First-principles data

Crystal & Symmetry & Case & Method & Local magnetic moment on Mn [μ_B] \\
\hline
Os (osmium) & No. 194 & substitutional Mn dopant (Mn$_{\mathrm{Os}}$) & RPBE on r2SCAN geometries & 1.15 \\